Calculated properties

[DFT-r2SCAN] Zr4In3Al (P4/mmm): ρλ along the worst axis = 42.7 ×10⁻¹⁶ Ω m²
[r2SCAN+rVV10] C34H24Cl2O6 (P-1): computed smallest valence-to-conduction band separation at the same k-point = 2.64 eV